Calculated properties

## Rh(cod) adsorbed on Rh(111) precovered with 4.0 N per nm², 1.01 nm² cell, cod: 1,5-cyclooctadiene
RPBE//rev-vdW-DF2 results
remark: the same calculation in rev-vdW-DF2 missed its lab check on clean surfaces
E_form (ref. Rh(s), CH4(g), H2(g)): 8.72 eV
change in adsorption energy relative to the clean surface (positive = weaker binding): -0.32 eV

## atomic Al adsorbed on Al-terminated θ-CuAl2(001) precovered with 10.9 Al per nm², surface cell area 1.46 nm²
r2SCAN+rVV10//rev-vdW-DF2 results
remark: the same calculation in rev-vdW-DF2 missed its lab check on clean surfaces; an adsorbed state may be short-lived
formation energy relative to the Al bulk phase: 0.00 eV
change in adsorption energy relative to the clean surface (positive = weaker binding): -0.16 eV

## fluorine incorporated in place of oxygen in the amorphous InGaZnO4 network, at an O site originally bonded to Ga at 1.88 Å, Zn at 2.06 Å, Ga at 2.15 Å, In at 2.18 Å, Fermi level at the conduction band minimum, against ½F2 and ½O2
r2SCAN meta-GGA results
remark: a learned potential made the glass; not checked against measurements; one site in one model; may include the glass's own relaxation; in a larger cell the conduction band may take its electrons
charged-state formation energy (q = -1): 0.79 eV

## CHCHCC on the (111) surface of molybdenum
RPBE//rev-vdW-DF2 results
remark: the same calculation in rev-vdW-DF2 missed its lab check
formation energy referenced to gas-phase CH4 and H2: 4.61 eV

## B2 on the (211) surface of iridium
r2SCAN+rVV10//rev-vdW-DF2 results
remark: the same calculation in rev-vdW-DF2 missed its lab check
formation energy referenced to gas-phase BH3 and H2: -3.53 eV

## CNH(ads) on TiSi2(021) (C49 structure, Si termination, a < c < b)
optB88-vdW//rev-vdW-DF2 results
remark: the same calculation in rev-vdW-DF2 missed its lab check
ΔE_form with CH4, NH3 and H2 gases as the energy reference: 1.66 eV

## TaH(CH3)3Cl on the Al-terminated (110) surface of Al3Ta
r2SCAN+rVV10//rev-vdW-DF2 results
remark: the same calculation in rev-vdW-DF2 missed its lab check
E_f (vs. Ta(s), CH4(g), HCl(g), H2(g)): -0.17 eV

## O-site F dopant in amorphous InGaZnO (In/Ga/Zn = 1/1/4), O position with first-shell Ga at 1.84, 1.88 Å and Zn at 2.02, 2.25 Å in the undefected host, E_F at the CB minimum, (1/2)F2 and (1/2)O2 as energy references
HISS results
remark: a learned potential made the glass; not checked against measurements; one site in one model; includes a lasting rearrangement of the glass
charged-state formation energy (q = +1): -0.55 eV
charged-state formation energy (q = -1): 0.72 eV